Computed values

pristine TiN(100), surface Ti atom (bonded to 5 N, and to Cl of the adsorbate; level with the adsorbate-free surface's top heavy atom; one of 4 alike) beside intact adsorbed WCl5, coverage 0.86 per nm²
functional: r2SCAN ΔSCF on r2SCAN+rVV10 geometries
remark: its lab check passed, but had no case like this; its calibration, in a metal, may not carry over
binding energy of the Ti 2p3/2 photoemission line (zero at the Fermi level, calibrated using one measured line): 454.93 eV

Ru(0001) with no preadsorbed species, band of the Ru-C stretch of CH bonded to two C, Pt and Ru (mixed with the skeletal bend at CH bonded to two C, Pt and Ru; 2 modes per cell) at the reacting site after the step Pt(MeCp)Me3 → C9H15Pt* + H* (Pt(MeCp)Me3 dissociates at a C-H bond of the ring's methyl), 1.0 nm² cell
functional: DFT (PBEsol)
remark: the product may have lower forms
mean length of the bonds involved in the stretch: 2.209 Å

near-interface indium dangling bond (backed by two phosphorus atoms and one oxygen atom) in a stack of Al₂O₃ on indium-terminated InP(001), 0.5 Å into the InP from interface 1, the upper cation-terminated (001) face of InP against Al2O3, total charge 0, reaction: In• + HCl → In-Cl + H
functional: RPBE
remark: one path at one site in one model; not checked against measurements
energy of the separated products relative to the separated reactants: 1.21 eV

gaseous CoF(OH), name: fluoro(hydroxo)cobalt
functional: G0W0@ωB97X-D3(BJ)//ωB97X-D3(BJ)
remark: not checked against measurements
binding energy of occupied level 1 counted down from the HOMO, degenerate levels counted once: 10.8 eV
binding energy of occupied level 2 counted down from the HOMO, degenerate levels counted once: 11.1 eV
binding energy of occupied level 3 counted down from the HOMO, degenerate levels counted once: 11.4 eV
binding energy of occupied level 4 counted down from the HOMO, degenerate levels counted once: 11.8 eV
binding energy of occupied level 5 counted down from the HOMO, degenerate levels counted once: 12.1 eV
binding energy of occupied level 6 counted down from the HOMO, degenerate levels counted once: 12.4 eV

anatase TiO2 (I41/amd), Ru migration by the interstitial mechanism, path: the lowest for long-range travel, charge +2
functional: DFT (PBEsol)
remark: not checked against measurements
activation barrier for hopping: 1.54 eV
pressure derivative of the migration barrier, dE_m/dP: 0.2 Å^3
slope of migration energy vs. tensile biaxial strain in the (001) plane: -38 meV/%
smallest signed change in migration barrier per unit tensile strain over all orientations, uniaxial stress along [100]: -63 meV/%
maximum strain derivative of the migration barrier over orientations, uniaxial stress along [100] (tensile strain positive): 31 meV/%

Hf/Os(0001) (single adatom)
functional: r2SCAN+rVV10
shortest distance to an Os atom at the transition state of the lowest-barrier hop: 2.47 Å
vertical distance above the clean surface's outermost atom at the saddle of the minimum-barrier hop: 2.00 Å
Bader charge at the saddle point of the lowest-barrier hop: 1.29 e
magnitude of the adatom's Hirshfeld magnetic moment (spin only) at the easiest hop's transition state: 0.00 Bohr magnetons

amorphous multicomponent oxide with In, Ga and Zn cations in a mole ratio of 1:1:2, In atom (bonded to 6 O; 2.34 Å from the defect) at an O vacancy (charge +2; the missing O was bonded to 2 In and 2 Zn; nearest metals Zn at 1.8 Å, In at 2.3 Å, In at 2.3 Å, Zn at 2.8 Å and Ga at 3.3 Å)
functional: r2SCAN meta-GGA
remark: not checked against measurements; a learned potential made the glass; without the cell's charged background, about 0.2 eV higher per unit of positive charge; with the core hole its sign may differ
In 1s binding energy shift without final-state effects, relative to the In average in the defect-free film: 0.67 eV
defect-induced initial-state shift in the In 1s binding energy of the same atom: 0.27 eV

zinc–oxygen bond breaking in Zn(OH)(H₂O)₂–OIn(OH)₂(H₂O) on reaction with HCl in water (cluster model of an oxide of indium, gallium, zinc or tin, for example IGZO or ITO), 3 further explicit waters, etchant at 1 mol/L, its parts already together, a path on which the metal first binds the new group
functional: r2SCAN-D4/SMD//B3LYP-D4
remark: this method missed its lab check; the metal has fewer neighbors than in many solids, so may react far more easily than its film; the metal may hold too few waters; ωB97M-V's barriers on metals are below measured ones; forms with a further bridge, which can be much lower, were left out
Gibbs free energy barrier at 25 °C (largest rise from the reactants or any preceding minimum): 42.4 kJ/mol
log10 k (Eyring, per bond, k in s⁻¹, 25 °C, 1 M preassociated etchant): 5.4

amorphous In-Ga-Zn oxide (In:Ga:Zn = 5:1:6), Zn atom (bonded to 4 O; 3.64 Å from the defect) at an O vacancy (charge 0; the missing O was bonded to 1 In, 1 Ga and 2 Zn; nearest metals Ga at 1.4 Å, Zn at 1.6 Å, Zn at 1.7 Å, In at 2.7 Å and Zn at 3.3 Å)
functional: r2SCAN meta-GGA
remark: such values missed their lab check; a learned potential made the glass
⁶⁷Zn quadrupolar coupling constant C_Q: 27.4 MHz
η_Q: 0.54

zinc blende GaP, Pt_Ga, net spin 1 μB at charge 0 and 0 μB at charge -1
functional: r2SCAN meta-GGA
remark: the spin is unsure; a lower electronic state was found; such barriers missed their lab check, and real ones can be far lower
E_b (Marcus), electron capture, q = 0: 1.27 eV
Marcus hole-capture barrier, q = -1: 0.46 eV

dissociative electron attachment to gas-phase C₆F₆ yielding C₆F₅⁻ + F, parent molecule: hexafluorobenzene
functional: CCSD(T)//ωB97X-D3(BJ)
remark: not checked against measurements
thermodynamic energy threshold E_thr at 0 K: 1.99 eV

reactant complex of the gas-phase protolysis Ni(EtCp)2 + N2H4 → Ni(NH2NH)(EtCp) + EtCpH, triplet; EtCpH: 1-ethylcyclopentadiene
functional: r2SCAN-D4//ωB97X-D3(BJ)
remark: not checked against measurements
ΔH_298 with respect to the isolated reactants: -14.6 kJ/mol

Mg GB diffusion in fcc Al (along the Σ3(112)[11̄0] STGB)
functional: RPBE
remark: the same calculation in r2SCAN missed its lab check
substitutional magnesium energy relative to the most stable magnesium state there: 0.00 eV
substitutional magnesium–aluminum vacancy pair energy relative to the most stable magnesium state there: 0.46 eV
relative energy of the Mg interstitial or interstitialcy, referenced to the most stable Mg state there: 0.64 eV

reaction RhCl(CO)2* → RhCl(CO)* + CO* on Si-terminated MnP-type RhSi(011) (axes b < a < c) precovered with 7.6 Cl per nm², 1.58 nm² cell
functional: RPBE//rev-vdW-DF2
remark: the layer rearranges into a higher form than its reference, and a lower one may exist; any barrier to entering the layer is left out
transition-state energy relative to the gas-phase reactant: 1.03 eV

wurtzite GaN with Be on 4.17% of the cation sites and Ti on 4.17% of the cation sites, stress-free, one quasi-random Ga44Be2Ti2N48 cell, lowest unconstrained path found for polarization reversal in 48 formula units
functional: DFT-LDA
remark: not checked against measurements
switching barrier E_b: 113.8 meV per formula unit

NiCp2 adsorbed on bare monoclinic ZrO2(-111), coverage 0.75 per nm², intact
functional: RPBE-D3//r2SCAN+rVV10
remark: not checked against measurements
energy of adsorption, negative when adsorption is favorable: -0.82 eV